{"compound": "diffusion of the Si vacancy along the (101) twin boundary in C54 TiSi2", "system": "conventional cell with a the shortest and c the longest edge", "method": "r²SCAN", "remark": "not checked against measurements", "point-defect segregation energy from bulk TiSi2 (negative if exothermic) [eV]": -1.43}